Formula  Space group  System  Functional  Calculated band gap [eV]
triclinic C₁₈H₁₆N₄O₂  P-1, triclinic  under 2 GPa pressure  HSE06+D3(BJ)  2.36